crystal & space group & system & functional & remark & ⁶⁹Ga isotropic hyperfine coupling [MHz] & b(⁶⁹Ga) (axial hf term, A∥ = a + 2b) [MHz] \\
\hline
wurtzite gallium(III) nitride & P6$_3$mc, #186 & pair made of a nitrogen self-interstitial and gallium-site manganese, charge +1, spin 2, about Cs symmetry, nucleus: Ga with 4 N at 1.93 to 1.96 Å, 3.22 Å from the atom with the most spin, mean of 2 alike & HSE06 & a state with opposed spins is lower; not HSE06's ground state; the isotropic part lacks core polarization & 16.5 & 1.13 \\